Computed values

[Ru(NH2OH)2(H2O)4]3+ in water, octahedral, doublet, ligand bound by 1 O on N and 1 amine N, protonated at O on N and amine N; ligand, in any protonation state: hydroxylamine | B3LYP-D4/C-PCM with 12 explicit outer waters | mean bond length from Ru to the ligand's O on N: 1.963 Å | mean bond length from Ru to the ligand's amine N: 2.075 Å | mean bond length from Ru to water: 2.085 Å | number of hydrogen bonds donated to the outer waters: 12 | number of hydrogen bonds accepted from the outer waters: 3